Calculated properties

| formula | space group | functional | remark | mass density [g cm⁻³] |
|---|---|---|---|---|
| TaFeIrZn | F-43m | DFT-r2SCAN | - | 14.4 |
| hexagonal Y-Mg-Cu-Ga compound Y₃Mg₃Cu₂Ga | P6̄2m, no. 189 | DFT-r2SCAN | - | 4.52 |
| Co2Ni5Pd5 | C2/m | DFT-r2SCAN | - | 10.4 |
| tetragonal Mo-Zn-Al compound MoZn₅Al₈ | I4̄m2, no. 119 | DFT-r2SCAN | - | 4.68 |
| tetragonal strontium nickel iridium antimonide Sr₂Ni₃IrSb₄ | P4̄m2, no. 115 | DFT-r2SCAN | - | 8.15 |
| monoclinic strontium tin oxide Sr₆Sn₂O | P2₁/c, no. 14 | DFT-r2SCAN | - | 4.38 |
| Ca8MgPd2 | C2/m | DFT-r2SCAN | elastically unstable | 2.57 |
| monoclinic Mg-Ru-Zn compound Mg₂RuZn₆ | C2/m, no. 12 | DFT-r2SCAN | elastically unstable | 6.19 |
| monoclinic manganese tin fluoride MnSnF₄ | C2, no. 5 | r²SCAN+U+rVV10 | elastically unstable | 4.60 |
| tetragonal titanium tin oxide TiSn₂O₄ | P4₂/mbc, no. 135 | DFT-r2SCAN | - | 5.38 |
| tetragonal calcium platinum zinc antimonide Ca₂Pt₄ZnSb₃ | P4̄m2, no. 115 | DFT-r2SCAN | - | 9.97 |
| orthorhombic TiI₂Cl | Amm2, no. 38 | r²SCAN+U+rVV10 | elastically unstable | 4.11 |
| tetragonal Sc-Ni-Al compound ScNi₂Al₂ | P4/nmm, no. 129 | DFT-r2SCAN | elastically unstable | 4.79 |
| cubic La-Ir-Sn compound La₃Ir₄Sn₁₃ | Pm3̄n, no. 223 | DFT-r2SCAN | - | 9.57 |
| trigonal W₂MoTe₂Se₂S₂ | P3m1, no. 156 | r²SCAN+rVV10 | - | 7.93 |
| monoclinic lanthanum bismuth oxide LaBi₅O₉ | Cm, no. 8 | r²SCAN+rVV10 | - | 8.96 |
| orthorhombic calcium nickel platinum boride CaNiPt₃B | Cmmm, no. 65 | DFT-r2SCAN | - | 12.5 |
| orthorhombic La-Au-Zn compound La₂AuZn₃ | Fmmm, no. 69 | DFT-r2SCAN | - | 8.08 |
| rhombohedral strontium bismuth titanium oxide SrBi₂TiO₆ | R3, no. 146 | DFT-r2SCAN | elastically unstable | 7.23 |
| orthorhombic Mg-Bi compound MgBi₂ | Cmcm, no. 63 | r²SCAN+rVV10 | - | 8.76 |
| monoclinic Co-Pd-Cu compound CoPd₃Cu | C2/m, no. 12 | DFT-r2SCAN | - | 10.8 |
| orthorhombic Mg-Zr-Ir compound Mg₂ZrIr₂ | Cmmm, no. 65 | DFT-r2SCAN | elastically unstable | 9.35 |
| rhombohedral calcium ruthenium trioxide | R3̄c, no. 167 | DFT-r2SCAN | - | 5.50 |
| orthorhombic Sb₃AsS₆ | Cmc2₁, no. 36 | r²SCAN+rVV10 | - | 3.89 |
| rhombohedral Sr₃SbO₆ | R3̄, no. 148 | DFT-r2SCAN | - | 5.16 |
| tetragonal La-Ir-Ga compound La₂IrGa₁₀ | I4/mmm, no. 139 | DFT-r2SCAN | - | 7.65 |
| cubic lanthanum scandium aluminum oxide La₇ScAl₈O₂₄ | Pm3̄m, no. 221 | DFT-r2SCAN | - | 6.28 |
| tetragonal calcium platinum tin antimonide Ca₂Pt₄Sn₃Sb | P4̄m2, no. 115 | DFT-r2SCAN | - | 9.85 |
| tetragonal Mg-Co-In compound MgCoIn₄ | I4/mcm, no. 140 | DFT-r2SCAN | - | 7.05 |
| tetragonal V-Ni-Au compound VNiAu | I4mm, no. 107 | DFT-r2SCAN | elastically unstable | 12.3 |
| orthorhombic Y-Ag-Zn compound Y₂Ag₄Zn₃ | Fmmm, no. 69 | DFT-r2SCAN | elastically unstable | 8.01 |
| YCu4Co3O12 | Im-3 | r²SCAN+U | - | 6.22 |